NbTi2SiC4 (P3m1), (11-20)-oriented surface, 8.1 Å slab by PBEsol => workfunction 3.58 eV
RhPdZnGa, (110) film, about 8 Å thick, with Sn for the outermost Ga by SCAN+rVV10 => workfunction 4.77 eV
YSc2Te4, slab model of the (001) surface, around 13 Å in thickness, indices relative to the ordered structure's axes by HSE06 => workfunction 4.69 eV
Ta2Pd (Fmmm), (010)-oriented surface, 12.8 Å slab by HSE06 => workfunction 4.21 eV